Calculated properties

CaBiMn<sub>2</sub>O<sub>6</sub> (P2<sub>1</sub>/m) was studied in r2SCAN meta-GGA, where its volume equals 11.1 A^3/atom.
NaCrF<sub>4</sub> (P-42<sub>1</sub>m) was studied in r2SCAN meta-GGA, where its maximum local magnetic moment equals 2.34 μ_B, its magnetization equals 0.00 T and its energy of the lowest non-ferromagnetic order relative to the ferromagnetic state equals -9 meV per magnetic atom.
RbAgCl<sub>4</sub> (I4/mcm) was studied in r²SCAN+rVV10, where its total magnetic moment per atom equals 0.00 Bohr magnetons per atom.
Within r2SCAN meta-GGA, Y<sub>2</sub>Ta<sub>2</sub>Co<sub>15</sub> (R-3m) is found to have a volumetric mass density of 9.39 g cm⁻³, an energy above the lowest-energy combination of other phases of 51 meV/atom, a cohesive energy of 5.06 eV atom⁻¹ and a density of states at the Fermi level of 0.66 per eV per atom.
Within r2SCAN meta-GGA, Re<sub>3</sub>AsS<sub>3</sub> (R-3) is found to have a total magnetic moment per atom of 0.00 Bohr magnetons per atom.
Within r²SCAN+D4, RhTeI (P3m1) is found to have a volume of 28.1 A^3/atom.
Within r²SCAN+U, Li<sub>2</sub>NiMoO<sub>4</sub> (C2/c) is found to have a total magnetic moment per atom of 0.00 Bohr magnetons per atom.
cubic HfNpC2 (Fm-3m) was studied in r²SCAN+rVV10, where its formation energy per atom equals 0.18 eV atom⁻¹.
Within HSEsol, K<sub>2</sub>AgTaSe<sub>4</sub> (Fddd) is found to have a volume of 30.0 A^3/atom.
Within HSE06 hybrid DFT, Ca<sub>2</sub>BeN<sub>2</sub> (Ibam) is found to have a calculated smallest valence-to-conduction band separation at the same k-point of 2.75 eV.
W<sub>2</sub>FeB<sub>2</sub> (Immm) (double counting: fixed, kelvin: 600) was studied in PBEsol+DMFT at 600 K with a fixed double counting, where its proportion of states on the magnetic ions at the poorer edge of the DMFT band gap, defined as 0 if the gap is absent or set by a broad band equals 0.0 % and its site-averaged persistent magnetic moment μ_Fe in DMFT equals 0.5 μ_B.
Ba2AlRuO6 (Fm-3m) was studied in r2SCAN meta-GGA, where its maximum local magnetic moment equals 1.49 μ_B, its magnetization equals 0.00 T and its energy of the lowest non-ferromagnetic order relative to the ferromagnetic state equals -57 meV per magnetic atom.